Computed values

With r2SCAN+rVV10, we obtain for hydroxylated monoclinic HfO2(-111) with 2.3 terminal and 2.3 bridging OH per nm², after adsorption of 6.1 HCl per nm² (1.31 nm² cell) (remark: from a provisional projection) an avg. ICOHP (O–Hf back bonds, intact), before modification, surface O binding 1 added H of -4.60 eV and an avg. ICOHP (O–Hf back bonds, intact), after modification, surface O bound to 1 added H of -3.29 eV.